Formula, Space group, Method, Directionally averaged hole effective mass (harmonic mean) [m_e], measured
InB3N4, Amm2, r2SCAN, 0.599, -
wurtzite ZnTe, P63mc, AM05, 0.231, "ZnTe (zincblende, F-43m): hole mass = 0.6 m_e"